Simulation summary

## orthorhombic NbTaHf2Ge2 [Immm]
DFT-r2SCAN results
cell length a: 3.819 angstrom
lattice constant b: 3.882 angstrom
lattice parameter c: 14.76 angstrom
theoretical density: 11.78 g/cm^3
avg. NN distance r_NN: 2.752 angstrom
average distance from Ge to its 9 nearest neighbors: 2.782 angstrom

## monoclinic Ta4W5 [C2/m]
EAM (force field) results
shear modulus (VRH average): 109.8 GPa
polycrystalline Young's modulus (Hill): 286.9 GPa
polycrystalline Poisson's ratio ν (Hill average): 0.307
polycrystalline longitudinal sound velocity: 4.657 km s⁻¹
polycrystalline transverse sound velocity: 2.459 km s⁻¹
elastic-constant Debye temperature T_D: 320.2 K

## rhombohedral GaIn6Sb7 [R3m]
DFT-r2SCAN results
E_f: -0.23 eV atom⁻¹

## monoclinic ZnSn2PbTe4 [C2/m]
r²SCAN+SOC results
density of states N(E) averaged over approximately E_F ± 0.2 eV: 0.140 states/eV per atom

## hexagonal GaRh3 [P63/mmc]
DFT-PBEsol results
density of states N(E) averaged over approximately E_F ± 0.2 eV: 0.803 states/eV per atom
shear modulus (VRH average): 64.12 GPa
polycrystalline Young's modulus (Hill): 177.0 GPa
single-crystal elastic constant C11: 368.3 GPa
single-crystal elastic constant C12: 203.0 GPa
single-crystal elastic constant C13: 160.0 GPa

## BaMg2P2 [Fddd]
PET-OMat-S (machine-learned potential) results
structural energy difference relative to the I4/mmm form: 22.31 meV/atom

## monoclinic Sc2SSe2 [C2/m]
DFT-r2SCAN results
hole effective mass (harmonic mean over directions): 0.438 m₀

## RbScZnCl6 [P312]
DFT-PBEsol results
E_f: -1.84 eV atom⁻¹